Computed values

orthorhombic Fe7Pd in Cmmm, +2% uniaxial strain along [100]; EAM (force field); elastic strain energy: 1.660 meV atom⁻¹; applied uniaxial stress (σ > 0 for tension): 2.179 GPa
trigonal MgHg3Zn2S6 in P3m1, -2.25% uniaxial strain along [0001], other dimensions held; GGA-PBE; elastic strain energy: 4.281 meV atom⁻¹; applied uniaxial stress (σ > 0 for tension): -2.355 GPa
rhombohedral ScBiAl2O6 in R3, +3% biaxial strain in the (0001) plane; GGA-PBE; elastic strain energy: 23.09 meV atom⁻¹; avg. in-plane stress (+ = tension): 11.33 GPa
MgCd2Zn3O6 in C222, +3% shear strain between [100] and [010]; GGA-PBE; elastic strain energy: 2.048 meV atom⁻¹; shear stress τ: 1.569 GPa
trigonal SnGe2Se2Te in P3m1, +1.5% uniaxial strain along [11-20], other dimensions held; CHGNet 0.3.0 (machine-learned potential); elastic strain energy: -14.26 meV atom⁻¹; applied uniaxial stress (σ > 0 for tension): 0.104 GPa
MgSnN2 in P3m1, -1.6% biaxial strain in the (11-20) plane; MACE-MPA-0 (machine-learned potential); elastic strain energy: 4.334 meV atom⁻¹; avg. in-plane stress (+ = tension): -2.964 GPa
Ga2PBi in R3m, -1% uniaxial strain along [0001]; SevenNet-l3i5 (machine-learned potential); elastic strain energy: 0.519 meV atom⁻¹; applied uniaxial stress (σ > 0 for tension): -0.634 GPa
In5PAs4 in I-4, +2% biaxial strain in the (001) plane; GFN1-xTB (tight binding); elastic strain energy: 3.311 meV atom⁻¹; avg. in-plane stress (+ = tension): 0.948 GPa
rhombohedral ordered CoGe0.25Si0.75 in R3, +1% uniaxial strain along [11-20]; LDA; elastic strain energy: 0.990 meV atom⁻¹; applied uniaxial stress (σ > 0 for tension): 2.973 GPa
HfS2, isolated sheet, +3% uniaxial strain in its plane, at right angles to a shortest lattice vector; MACE-MPA-0 (machine-learned potential); elastic strain energy: 7.816 meV atom⁻¹; uniaxial stress as force per unit width (positive for tension): 2.101 N/m
rhombohedral Mg4Zn4S5Se3 in R3m, -3% biaxial strain in the (0001) plane, other dimensions held; SevenNet-0 (machine-learned potential); elastic strain energy: 18.19 meV atom⁻¹; avg. in-plane stress (+ = tension): -4.486 GPa
Sb2Se2Te, isolated sheet, +3% biaxial strain in its plane; GGA-PBE; elastic strain energy: 13.10 meV atom⁻¹; avg. in-plane σ_2D (tension > 0): 2.252 N/m